Task: estimate the PET-OMAD-S (machine-learned potential) result for Se substituting for As in InB2P2As (space group P3m1) (1 in 4).
Answer: substitution energy E_sub 0.85 eV

Task: estimate the DFT-PBEsol result for substitutional Co on the Cu site (CoCu) (2-fold site) in CuS₂Sb (space group P1̄, no. 2) (1 in 8).
Answer: substitution energy E_sub -0.07 eV

Task: estimate the optB86b-vdW result for substitutional Ge on the Si site (GeSi) (6-fold site) in SiTaTi (space group P31m, no. 157) (1 in 9) (remark: doubtful: it includes the strain energy of another functional's geometry).
Answer: substitution energy E_sub 0.36 eV

Task: estimate the DFT-PBEsol result for substitutional Si on the Al site (SiAl) (next to 5 Al) in Al₆BaRh (space group P4/mmm, no. 123) (1 in 24).
Answer: substitution energy E_sub -0.65 eV

Q: What does rev-vdW-DF2 give for substitutional Ga on the In site (GaIn) (6-fold site) in In₃S₄ (space group I4₁/amd, no. 141) (1 in 12) (remark: doubtful: it includes the strain energy of another functional's geometry)?
A: The substitution energy E_sub is 0.03 eV.

Q: What does DFT-r2SCAN give for Mg substituting for Li in LiScTi2O6 (space group Pmc21) (1 in 4)?
A: The substitution energy E_sub is 0.30 eV.

Q: What does DFT-r2SCAN give for Al substituting for Ga (11-fold site) in CoGa2 (space group P21/m) (1 in 24)?
A: The substitution energy E_sub is -0.39 eV.

Task: estimate the SevenNet-l3i5 (machine-learned potential) result for substitutional Eu on the Sr site (EuSr) in Ba₂InSr (space group P4/mmm, no. 123) (1 in 8).
Answer: substitution energy E_sub 0.08 eV

Task: estimate the rVV10 result for substitutional P on the S site (PS) (site 1 of 3) in Nb₂PdS₆ (space group C2/m, no. 12) (1 in 18).
Answer: substitution energy E_sub 1.59 eV

Task: estimate the SCAN+rVV10 result for Au substituting for Ir (10-fold site) in ZrIrSn (space group P-62c) (1 in 12) (remark: doubtful: it includes the strain energy of another functional's geometry).
Answer: substitution energy E_sub 0.29 eV

Q: What does MACE-MPA-0 (machine-learned potential) give for Co substituting for In in PtIn2 (space group Fm-3m) (1 in 16)?
A: The substitution energy E_sub is 1.81 eV.

Q: What does DFT-r2SCAN give for substitutional Zn on the Hg site (ZnHg) in Cu₂HgSeSiTe₃ (space group Cm, no. 8) (1 in 4)?
A: The substitution energy E_sub is -0.64 eV.

Task: estimate the DFT-HSE06 result for substitutional N on the S site (NS) in MnNi₃S₄ (space group P4̄3m, no. 215) (1 in 16).
Answer: substitution energy E_sub 1.95 eV

Task: estimate the r²SCAN+D3(BJ) result for S substituting for O (site 4 of 11) in Bi4Ta2O11 (space group P-1) (1 in 22).
Answer: substitution energy E_sub 2.73 eV

Q: What does MACE-MPA-0 (machine-learned potential) give for substitutional N on the O site (NO) (site 1 of 2) in O₃Ti₂ (space group Immm, no. 71) (1 in 27)?
A: The substitution energy E_sub is 2.12 eV.

Task: estimate the DFT-PBEsol result for substitutional Te on the Sb site (TeSb) (next to 1 Ga and 3 In) in As₅Ga₂In₆Sb₃ (space group Pm, no. 6) (1 in 6) (remark: doubtful).
Answer: substitution energy E_sub -0.16 eV

Task: estimate the PET-OMat-S (machine-learned potential) result for substitutional Sn on the Pb site (SnPb) in beta-O₂Pb (space group P4₂/mnm, no. 136) (1 in 8).
Answer: substitution energy E_sub -2.31 eV

Task: estimate the PET-OMAD-S (machine-learned potential) result for Bi substituting for Zn (site 4 of 5) in 15R-ZnS (space group R3m) (1 in 15).
Answer: substitution energy E_sub 2.73 eV

Q: What does PBEsol+D3(BJ) give for substitutional Te on the As site (TeAs) in As₂BaGe₂ (space group P4₂mc, no. 105) (1 in 16) (remark: doubtful: it includes the strain energy of another functional's geometry)?
A: The substitution energy E_sub is 0.05 eV.

Task: estimate the PET-MAD-S 1.6 (machine-learned potential) result for substitutional Cd on the Sb site (CdSb) in Al₃Sb₃Ti₁₀ (space group P6̄2m, no. 189) (1 in 6).
Answer: substitution energy E_sub 2.25 eV

Q: What does AM05 give for substitutional Zn on the Tl site (ZnTl) (6-fold site) in Br₅Cs₂Tl₃ (space group C2/m, no. 12) (1 in 9)?
A: The substitution energy E_sub is 2.12 eV.

Q: What does PET-OMat-S (machine-learned potential) give for substitutional Pd on the Ir site (PdIr) (13-fold site) in BIr₆Ti₂ (space group P4/mmm, no. 123) (1 in 24)?
A: The substitution energy E_sub is 0.30 eV.

Task: estimate the DFT-r2SCAN result for Pt substituting for Ti (8-fold site) in Ti5Ge3 (space group P63/mcm) (1 in 20).
Answer: substitution energy E_sub 0.95 eV

Task: estimate the DFT-PBEsol result for V substituting for Cd in stannite Cu2CdSiTe4 (space group I-42m) (1 in 4).
Answer: substitution energy E_sub 1.50 eV